Simulation summary

1. AgHgS (Ima2): TPSS (remark: doubtful: it includes the strain energy of another functional's geometry) formation energy 0.05 eV/atom
2. NdNi4Si (Cmmm): r2SCAN (remark: doubtful: it includes the strain energy of another functional's geometry) formation energy -0.53 eV/atom
3. BaSrPt2Ga3 (Cm): SOGGA (remark: doubtful: it includes the strain energy of another functional's geometry) formation energy -0.70 eV/atom
4. NiTaF6 (C2/m): r²SCAN+rVV10 formation energy -2.87 eV/atom
5. wurtzite-stannite Cu2CdSiSe4: MACE-MPA-0+D3(BJ) (machine-learned potential) formation energy -0.36 eV/atom
6. La3Ru2Sn3 (C2/m): r2SCAN formation energy -0.68 eV/atom
7. CaPtO3 (P63/mmc): PBEsol formation energy -1.45 eV/atom
8. Zr5In2Sn (I4/mmm): OFR2 (remark: doubtful: it includes the strain energy of another functional's geometry) formation energy -0.41 eV/atom
9. In3Al3PSb5 (Pmm2): r2SCAN (remark: doubtful: it includes the strain energy of another functional's geometry) formation energy 0.08 eV/atom
10. Cr2VNb2N5 (P1), P1 order: MACE-MPA-0 (machine-learned potential) formation energy -0.75 eV/atom
11. MgIrRuNiC (Pmmm): LDA formation energy -0.06 eV/atom
12. Fe4GaAl5 (P4/mmm), FM: PBEsol formation energy -0.28 eV/atom
13. TaAl2 (P6422): MACE-MPA-0 (machine-learned potential) formation energy -0.16 eV/atom
14. K2In2O2TeS (Pmm2): r²SCAN+rVV10 (remark: doubtful: it includes the strain energy of another functional's geometry) formation energy -1.19 eV/atom
15. Ge2HgS2Te (P-3m1): MACE-MPA-0 (machine-learned potential) formation energy -0.08 eV/atom
16. TiNb3C3 (R3m): RPA@r²SCAN formation energy -0.65 eV/atom